First-principles data

r2SCAN+rVV10 with HSE06 band edges predicts that P42/mnm TiO2(110) on Pm-3m BaSnO3(110), fit 2 has a hole barrier from TiO$_{2}$ into BaSnO$_{3}$ of 0.923 eV and an electron barrier from BaSnO$_{3}$ into TiO$_{2}$ of 1.71 eV.
r2SCAN+rVV10 with HSE06 band edges predicts that a film of P4$_{2}$/mnm TiO$_{2}$(110) on Pm$\bar{3}$m BaZrO$_{3}$(110), coincidence cell 2 has a hole barrier from TiO$_{2}$ into BaZrO$_{3}$ of -0.0260 eV and an electron barrier from BaZrO$_{3}$ into TiO$_{2}$ of -1.33 eV.
r2SCAN+rVV10 with HSE06 band edges gives a film of Imma MgB$_{7}$(001) on Pnma GeSe(001) a hole barrier from MgB$_{7}$ into GeSe of -0.686 eV and an electron barrier from GeSe into MgB$_{7}$ of 0.135 eV.
r2SCAN+rVV10 with HSE06 band edges predicts that Fm-3m MgSe(100) on F-43m ZnS(100) has a hole barrier from MgSe into ZnS of 0.360 eV and an electron barrier from ZnS into MgSe of -0.507 eV.
r2SCAN+rVV10 with HSE06 band edges predicts that a film of I4$_{1}$/amd TiO$_{2}$(112) on P4/nmm Bi$_{2}$OS$_{2}$(001) has a hole barrier from TiO$_{2}$ into Bi$_{2}$OS$_{2}$ of -2.18 eV and an electron barrier from Bi$_{2}$OS$_{2}$ into TiO$_{2}$ of 0.474 eV.
r2SCAN+rVV10 with HSE06 band edges gives a film of Cc Ga$_{2}$Se$_{3}$(010) on Pnma La$_{2}$TiO$_{5}$(001) a hole barrier from Ga$_{2}$Se$_{3}$ into La$_{2}$TiO$_{5}$ of 1.80 eV and an electron barrier from La$_{2}$TiO$_{5}$ into Ga$_{2}$Se$_{3}$ of -1.24 eV.
r2SCAN+rVV10 with HSE06 band edges gives a film of Fm$\bar{3}$m CaO(100) on P2$_{1}$/c La$_{2}$SiO$_{5}$(100) a hole barrier from CaO into La$_{2}$SiO$_{5}$ of 0.606 eV and an electron barrier from La$_{2}$SiO$_{5}$ into CaO of -0.324 eV.
r2SCAN+rVV10 with HSE06 band edges gives a film of P$\bar{3}$m1 MgBr$_{2}$(0001) on R$\bar{3}$m MgAl$_{2}$Se$_{4}$(0001) a hole barrier from MgBr$_{2}$ into MgAl$_{2}$Se$_{4}$ of -2.59 eV and an electron barrier from MgAl$_{2}$Se$_{4}$ into MgBr$_{2}$ of 0.913 eV.